| crystal | system | functional | remark | separation of the lanthanum atom from its closest neighbor [Å] |
|---|---|---|---|---|
| interstitial La in densified vitreous SiO2 | charge state q = +1, lowest-energy site per supercell, averaged over supercells | r²SCAN | this method missed its lab check; the glass is a bond-switching model | 2.14 |